Calculated properties

| Formula | Symmetry | Case | Method | Remark | lg c$_{d}$ at thermal equilibrium, 400 °C, stoichiometric material, c$_{d}$ per lattice site | Base-10 logarithm of the equilibrium number of defects per lattice site at 400 °C in off-stoichiometric material with 0.2 at.% excess molybdenum | Base-10 logarithm of the equilibrium number of defects per lattice site at 400 °C in off-stoichiometric material with 0.2 at.% excess silicon |
|---|---|---|---|---|---|---|---|
| MoSi$_{2}$ | I4/mmm | Mo$_{Si}$ defect | r2SCAN + dilute-defect thermodynamics with r2SCAN vibrations | not checked against measurements; may not be converged with the cell's size | -35.3 | -2.7 | -57.4 |